| compound | space group | case | functional | magnetization M [μB/atom] |
|---|---|---|---|---|
| LaCrCl2F4 | I4/mmm | (001)-plane biaxial strain: -1% | r2SCAN+rVV10 | 0.38 |
| CrPt5 | P4/mmm | - | r²SCAN | 0.39 |
| ZrMn2 Laves phase | - | FM state | rev-vdW-DF2 | 0.34 |
| Co3Ag3Sn2 | P-4m2 | - | GGA-PBEsol | 0.06 |
| Nb2VC | P63/mmc | - | GGA-PBEsol | 0.36 |
| Ni3Ag | Pmm2 | - | WC | 0.41 |
| barium manganese arsenide (BaMn2As2) | I4/mmm | - | GGA-PBEsol | 0.00 |
| nickel(II) orthosilicate spinel | - | under uniaxial strain of -0.5% in the [111] direction | MVS | 0.57 |
| manganese monoxide (MnO) | Cm | 2 GPa | r²SCAN | 0.00 |
| Fe2Pd3Pt2Ni | Amm2 | -1.5% uniaxial strain along [010] | r²SCAN | 1.05 |
| Ag2CuF4 | Cmce | - | RS-DDH | 0.14 |
| sodium thiochromite (NaCrS2) | P-3m1 | at the lattice parameters of NaCrSe2 | GGA-PBEsol | 0.75 |
| Fe3In | Pm-3n | on the lattice of Fe3Cd | GGA-PBEsol | 1.74 |
| vanadium tribromide (VBr3) | C2/m | FM state | HSE06+D3(BJ) | 0.50 |
| WV2CrN4 | Cmmm | - | N12 | 0.18 |
| europium disilicide (EuSi2) | I41/amd | - | HSE | 2.32 |